First-principles data

HSE06 at r2SCAN's lattice predicts that a F dopant on an O site in HZO [Pc] (polar orthorhombic phase, alternating Hf and Zr (001) planes, -1 charge state, 3-fold coordinated O site, C1 symmetry) has a mean distance from F to 2 Zr neighbours (for the defect's F) of 2.236 Å.